Computed values

(2×1)-reconstructed Ge(100) surface with one Ge–OH and one Ge–H per dimer, all Ge–OH on the same side of the row, Cl atom (in Cl3Si; bonded to Si; one of 3 alike) of the adsorbed product of the step O-H* + SiCl4 → O-SiCl3* + HCl, coverage 0.78 per nm²
functional: HSE06 ΔSCF on r2SCAN+rVV10 geometries
remark: its lab check passed, but had no case like this; the product may have lower forms
E$_B$(Cl 2p3/2) (adsorbate-free surface E$_{vac}$ = 0, calibrated to one experimental line): 205.08 eV

Sc_W defect 4.6 Å below the W(100) surface
functional: rev-vdW-DF2
Δz of Sc from the topmost clean-surface atoms (positive outward): -4.63 Å
Sc offset from the lattice site: 0.01 Å
shortest Sc–W distance: 2.76 Å
Bader charge on Sc: 1.22 e
maximum displacement of the host atoms: 0.05 Å

Al in Fm$\bar{3}$m, Ge_Al at the 60° 1/2⟨110⟩ dislocation, Burgers vector 1/2⟨110⟩, line along ⟨110⟩, glide plane (111), one defect per 8.5 Å of line
functional: RPBE on PBEsol geometries
remark: the same calculation in r2SCAN missed its lab check
segregation energy to the dislocation, sign chosen so that positive means attraction: 0.15 eV

P in place of Co at the CoSi(001) (B20)/TaN(0001) (WC-type, Ta-terminated) coincidence interface, substituting on the most compressed Co site, one solute atom per 1.54 nm², matched at 8:21 surface cells, rotated by 0°, TaN strained by -0.5% and -1.5%
functional: r²SCAN
remark: not checked against measurements; an idealized interface, with no sites tried inside the TaN; r2SCAN probably overstates its magnetism; a lower, rearranged form isn't counted; the host has moments that may be an artifact; the interface was relaxed in a higher electronic state
ΔE$_{seg}$ from a substitutional site in bulk CoSi (negative = attractive): -0.70 eV

2H-WSe2 in P63/mmc, Nb on W's site next to O on Se's site, 2H polytype, at the measured lattice, charge -1, atom: O with 2 W at 2.06 Å and 1 Nb at 2.11 Å, part of the defect
functional: r2SCAN ΔSCF
remark: such values missed their lab check
O 1s BE shift referenced to the oxygen-on-selenium defect with charge 0: -0.66 eV
O 1s initial-state CLS vs. O_Se (q = 0): -0.68 eV
final-state contribution to the O 1s core-level shift relative to O on the Se site in charge state 0: 0.02 eV

surface reaction WOCl$_4$(a) → WCl$_4$(a) + O(a) on the Si termination of tetragonal WSi$_2$(112) in the presence of 12.1 preadsorbed O atoms per nm², 1.24 nm² cell
functional: r2SCAN+rVV10//rev-vdW-DF2
remark: the same calculation in rev-vdW-DF2 missed its lab check on clean surfaces' barriers; the barrier may be far too high, as the path may not begin at the reactant's lowest pose; the surface itself rearranges; the layer rearranges into a higher form than its reference, and a lower one may exist; may include a further rebuilding of the surface; it binds differently on the clean surface
transition-state energy relative to that on the clean surface, both referenced to the gas phase: 1.67 eV

w-AlN, defect pair of calcium replacing aluminum and calcium replacing aluminum, in its lowest form at each charge
functional: HSE
remark: the spin is unsure; not checked against measurements
(+1/0) charge transition level above the VBM at -1.5% hydrostatic volume change: 0.599 eV
(+1/0) charge transition level above the VBM at +1.5% hydrostatic volume change: 0.605 eV
(+1/0) charge transition level above the VBM at -2% biaxial strain in the (001) plane: 0.786 eV
(+1/0) charge transition level above the VBM at +2% biaxial strain in the (001) plane: 0.433 eV
ε(+1/0) − E$_{VBM}$ for the lowest-energy orientation under [100] uniaxial stress at -1% strain: 0.643 eV
ε(+1/0) − E$_{VBM}$ for the lowest-energy orientation under [100] uniaxial stress at +1% strain: 0.573 eV

Ruddlesden-Popper Ca4Hf3O10, (001) film at +2% biaxial strain, space group P21/c
functional: GGA-PBEsol
remark: not checked against measurements; the Ruddlesden-Popper cell can't hold tilts that may lower it
energy cost of straining the stress-free cell: 203.9 meV per formula unit
average in-plane stress (tensile positive): 5.7 GPa

the reaction SiH3CH3* → CH3* + SiH3* on Si-terminated C54-TiSi2(111) precovered with 10.3 Cl per nm², 1.36 nm² cell
functional: harmonic transition-state theory on optB88-vdW//rev-vdW-DF2
remark: the same calculation in rev-vdW-DF2 missed its lab check on clean surfaces' barriers; the layer has a lower arrangement that the search missed; the barrier may be too high, as the path starts above the reactants' lowest state; the surface itself rearranges; counts from the reactant's rearranged layer; the top may be too high, as its layer is in a higher form than the reactant's; may include a further rebuilding of the surface
log10 of the unblocked reaction probability per gas-surface encounter at 300 °C (no blocking by the layer): -28.2

rutile SnO$_2$ in P4$_2$/mnm, migration of the silver interstitial, path: the lowest for long-range travel along one line, charge +1
functional: HSE
remark: not checked against measurements
minimum eigenvalue of ΔP$_{ij}$ = P$_{ij}$(saddle) − ⟨P$_{ij}$(ground state)⟩, averaged over orientations, P being the elastic dipole tensor (positive for expansion): -0.3 eV
ΔP$_2$ (ΔP$_1$ ≤ ΔP$_2$ ≤ ΔP$_3$), principal values of the saddle-point elastic dipole minus the orientation-averaged ground-state dipole, positive = expansive: 0.7 eV
largest principal value of the saddle-point elastic dipole tensor relative to the orientationally averaged ground-state dipole tensor (positive for lattice expansion): 3.5 eV

(100) slab in vacuum with 8 cation layers cleaved from bulk rock-salt GaN (space group Fm-3m), 2×2 cell, with 3 H2O taken up on each face per 36 Å² cell
functional: LDA on r2SCAN+rVV10 geometries
remark: not checked against measurements; it may have no barrier to the lower form; sensitive to the arrangement of H; only metastable
magnitude of the vacuum-level step across the film: 0.01 eV

fluorinated α-Al2O3(0001), with 10.2 F per nm², ligand transfer F* + Al(CH3)3 → CH3* + AlF(CH3)2, which hands CH3 to a top Al atom (originally bonded to 2 O and 2 F; already with 1 CH3 in place of as many F), 1.37 nm² cell
functional: r2SCAN+rVV10
remark: this method missed its lab check on barriers; a higher saddle may lie on the way; a lower path may exist; a more strongly bound state lies off this path; the ligand ends on another atom; the saddle may be that of another motion; the starting surface has a lower form
max_(i<j) (E$_j$ − E$_i$) along the reaction path, including desorption: 1.01 eV

bare monoclinic HfO2(001), Si atom (bonded to 3 Cl and Si, and to 2 O of the surface) of intact adsorbed Si2Cl6, coverage 0.95 per nm²
functional: PBEsol ΔSCF on r2SCAN+rVV10 geometries
remark: not checked against measurements; the surface is metastable, as it has a lower form; at best metastable, as a reacted form is lower
ΔE$_B$(Si 2p3/2) relative to Si coordinated by 3 Cl and one Si in Si$_2$Cl$_6$ gas: -1.50 eV

P21/c ZrO$_2$ co-doped with 6.25% Sc on the cation sublattice and 3.12% H on the anion sublattice, stress-free, one quasi-random Zr30Sc2O62H2 cell
functional: HSE
remark: not checked against measurements
shortest pseudocubic lattice parameter: 5.150 Å
intermediate pseudocubic lattice constant: 5.185 Å
maximum pseudocubic lattice parameter: 5.316 Å

nitrogen vacancy near the Al$_2$O$_3$/GaN(0001) interface, 0.9 Å into the GaN from interface 2, the N face, (000-1), of GaN against Al2O3
functional: r²SCAN
remark: one site in one model; a lower state of another sort isn't counted; the same calculation in HSE06 missed its lab check
thermodynamic charge-state transition energy (+3/+1) from the valence band top of GaN: 0.21 eV

F on O's site in amorphous Ga-Zn oxide (Ga:Zn = 1:1), at an O site originally bonded to Ga at 1.84 Å, Ga at 1.89 Å, Zn at 1.91 Å
functional: r²SCAN
remark: a learned potential made the glass; not checked against measurements; one site in one model; one of its charges may have a lower form; includes a lasting rearrangement of the glass
transition level ε(+1/-1) measured down from the CBM: -0.37 eV

bilayer of a-HfO$_2$ on top of a-In$_3$GaZn$_2$O$_8$, O atom (bonded to 2 Zn at 1.99 to 2.04 Å, 1 Hf at 2.12 Å and 1 In at 2.22 Å; 2.8 Å from the defect's centre; 1.1 Å into the amorphous In3GaZn2O8 from the interface) at an O vacancy with added NH (charge 0; 0.1 Å into the amorphous In3GaZn2O8 from the interface) in a stack
functional: r2SCAN ΔSCF on HSE06 geometries
remark: atoms' shifts narrowly missed their lab check; one small model of the interface; a lower structure may be missing
core-level shift (CLS) of O 1s from its mean binding energy inside the pristine (defect-free) amorphous In$_3$GaZn$_2$O$_8$: -0.46 eV

reaction Pt(CH3)3(Cp)* → Pt(cyclo[CCHCHCHCH])(CH3)3* + H* on Pt(111)
functional: optB88-vdW//rev-vdW-DF2
remark: this method puts whole depositions too far uphill; an adsorbate's ring lies on the surface, and has nearly left its metal; a pose with a barely broken bond is lower
ΔE of reaction with adsorbates at infinite separation: -1.46 eV

isolated Hf adatom at the A step of stepped Rh(111) (square microfacet)
functional: transition-state theory on r2SCAN+rVV10 with PBEsol's prefactor
remark: this method missed its lab check on barriers; the slab's magnetism may be an artefact
adatom jump rate per path on the terrace at 25 °C: 1.1e+07 s⁻¹
adatom jump rate per path on the terrace at 100 °C: 1.2e+08 s⁻¹
adatom jump rate per path on the terrace at 250 °C: 1.9e+09 s⁻¹
adatom jump rate per path on the terrace at 400 °C: 8.9e+09 s⁻¹

fluorine-on-oxygen substitutional defect in amorphous indium-gallium-zinc oxide (In:Ga:Zn molar ratio of 2:1:1), mean over sites
functional: HSE
remark: a learned potential made the glass; not checked against measurements; a lower hop is often missed; one hop doesn't show how mobile it is
minimum single-hop activation energy for F migration, q = +1: 1.87 eV

transition state of the gas-phase abstraction Sb(N(CH3)2)3 + O → Sb(CH3NCH2)(N(CH3)2)2 + OH, triplet path
functional: ωB97X-D3(BJ)
imaginary frequency ν‡ (absolute value): 1072 cm⁻¹
Sb–O bond length (additional bond between the reactants): 1.87 Å
Sb-O Mayer bond order (extra bond between the reactants): 1.30
Σq_Hirshfeld (atoms of reactant 1): 0.46 e
integrated spin density on the atoms of reactant 1: 1.93

O vacancy close to the Si(001)/HfO$_2$ interface, 2.7 Å into the amorphous HfO2 from interface 1, the upper (001) face of Si against HfO2, total charge +2, reaction: H in the O vacancy + H on a nearby anion → the vacancy + H2
functional: HSE06 + transition-state theory with a kT/h prefactor
remark: one path at one site in one model; not checked against measurements
log10(k$_f$/s⁻¹) with zero-point energy correction at 125 °C: 1.4
log10(k$_f$/s⁻¹) with zero-point energy correction at 400 °C: 6.3

the reaction HF* → F* + H* on Si-terminated Mo3Si(110) precovered with 17.7 F per nm², 1.35 nm² cell
functional: optB88-vdW//rev-vdW-DF2
remark: the same calculation in rev-vdW-DF2 missed its lab check on clean surfaces' barriers; the surface itself rearranges; the barrier may be too high, as the path starts above the reactants' lowest state; the layer rearranges into a higher form than its reference, and a lower one may exist
transition-state energy relative to the adsorbed reactant: 1.97 eV

stack of two identically oriented WS$_2$ monolayers gliding from the AbA BcB to the AbA CaC arrangement, under a vertical pressure of 8 GPa, sites lettered from the bottom, anions in capitals
functional: optB86b-vdW
remark: not checked against measurements; this method probably binds layers somewhat too strongly
interlayer slip barrier: 58.22 meV per unit cell
lateral sliding barrier divided by the in-plane cell area: 6.697 meV/Å^2

cleavage of fluorine from surface-bound Al(CH$_3$)$_2$F, with Al(CH$_3$)$_2$ and F both staying adsorbed, on NiAl(100) terminated by aluminum
functional: rev-vdW-DF2
Al–F distance in the transition state, breaking bond: 3.29 Å
abs(ν$_{imag}$) at the TS, rigid slab: 50 cm⁻¹
ZPE difference between transition state and initial state: -0.03 eV

amorphous Al$_2$O$_3$ sandwiched between TaN(001) electrodes, O atom (bonded to 1 Al at 1.71 Å and 1 Ta at 1.90 Å with an angle of 139°; 2.0 Å into the amorphous Al2O3 from the electrode's outer plane) in a stack
functional: r2SCAN ΔSCF
remark: atoms' shifts narrowly missed their lab check; one small model of the interface; the stack has a lower, rebuilt form; the shift's zero is unsure by a few tenths of an eV
core-level shift (CLS) of O 1s from its mean binding energy in amorphous Al$_2$O$_3$ between 3 and 5.5 Å from the metal: -1.84 eV

sinoite (Si$_2$N$_2$O), chromium replacing silicon, charge +1, spin 1/2, about C1 symmetry, nucleus: Si with 1 O at 1.61 Å and 3 N at 1.71 to 1.75 Å, 3.12 Å from the atom with the most spin
functional: r2SCAN on HSE06 geometries
remark: the isotropic part lacks core polarization
isotropic ²⁹Si hyperfine parameter A$_{iso}$: -23.9 MHz
anisotropic ²⁹Si hyperfine constant b (A∥ = a + 2b): -1.83 MHz

monoclinic ZrO2 in P21/c, Ge on Zr's site next to a vacancy of O, charge -1, spin 1/2, on the O site with 3 Zr at a mean 2.09 Å, about C1 symmetry, nucleus: Zr with 6 O at 2.03 to 2.19 Å, 3.5 Å from the atom with the most spin
functional: DD-PBE0 on HSE06 geometries
remark: the isotropic part lacks core polarization
anisotropic component (A∥ − A$_{iso}$)/2 of the ⁹¹Zr hyperfine tensor: -4.84 MHz

HfZrO$_4$ in Pc, defect pair of magnesium replacing hafnium and titanium replacing hafnium, an ordered alloy, in its lowest form at each charge
functional: r²SCAN
remark: not checked against measurements
relaxation volume of the defect with charge 0: -2.0 Å³
biaxial strain coefficient of the formation energy, (001) plane, tensile strain positive, charge state q = 0: 30 meV/%
slope of defect formation energy vs. axial tensile strain, uniaxial stress in the [100] direction, q = 0: 16 meV/%

Si$_2$N$_2$O/Si(001) stack, N atom (bonded to 1 H at 1.02 Å and 2 Si at 1.75 Å; 4.6 Å from the defect's centre; 4.6 Å into the amorphous Si2N2O from the other interface) at an O vacancy (charge 0; 2.8 Å into the amorphous Si2N2O from the interface) in a stack
functional: HSE
remark: one small model of the interface
ground-state N partial charge from intrinsic atomic orbitals: -1.02 e

RuTi in Pm$\bar{3}$m, palladium replacing ruthenium
functional: r²SCAN
remark: not checked against measurements
solution energy of Pd relative to bulk Pd and bulk Ru: 0.99 eV

reaction Ni(CH2CHCH2)(Cp)* → Ni(CH2CHCH)(Cp)* + H* on Ni/Si-terminated NiSi(111) precovered with 2.6 N(CH3)2 per nm², 1.16 nm² cell
functional: harmonic transition-state theory on optB88-vdW//rev-vdW-DF2
remark: the same calculation in rev-vdW-DF2 missed its lab check on clean surfaces' barriers; the layer rearranges into a higher form than its reference, and a lower one may exist; the barrier may be too low, as DFT didn't follow the whole path; any barrier to entering the layer is left out; may be too fast, as any rise to the separated fragments isn't counted
log10 of the unblocked reaction probability per gas-surface encounter at 300 °C (no blocking by the layer): -2.6